WC gives TiO2 [P3_121] (+0.5% [0001] uniaxial strain) (remark: doubtful: the cells may differ in a second way, such as a distortion that only some of them made, so their differences needn't come from the stated change) a hole mass (harmonic mean over directions) of 2.086 m_e, an energy relative to the unstrained cell of -6.598 meV/atom and a uniaxial stress, positive in tension of 2.171 GPa. Experiment gives unstrained TiO2 (anatase, I41/amd) a hole mass of 0.8 m_e (298 K).
optB88-vdW gives ZrGeO4 [P-4m2] (remark: doubtful) a hole mass (harmonic mean over directions) of 1.628 m_e.
PBEsol predicts that Tl3AsSe3 [R3m] (remark: doubtful: the gap is so narrow that the bands may be inverted) has a hole mass (harmonic mean over directions) of 0.270 m_e.
PBEsol predicts that Ba2SrTi3O9 [Cmmm] (external pressure of 5 GPa) (remark: doubtful) has a hole mass (harmonic mean over directions) of 1.117 m_e.